CaCl2-type calcium bromide, (100) in-plane biaxial strain of +2.4% / PBEsol / d$_{max}$ from Ca to its first coordination shell: 2.899 Å / strain component in the direction normal to (100): -2.873 %